Calculated properties

Task: estimate the HSE06 hybrid DFT result for an interface-adjacent O vacancy for o-HfO2(100) on a-Al2O3 (3-coordinated site (all Al) in amorphous Al2O3, 1.3 Å away from interface 1) (remark: one site in one model; a metastable level; includes a wider rearrangement of the stack; not converged with the cell's size; a lower structure may be missing; this method missed its lab check; includes rebonding).
Answer: optical charge transition level from +1 to +2 with respect to the VBM of orthorhombic-phase HfO2, positive upward 1.58 eV, ionic relaxation energy in charge state +2 after a vertical transition from charge state +1 2.97 eV and offset ΔQ of the potential energy minima in the configuration coordinate diagram, +2/+1 17.7 amu^½ Å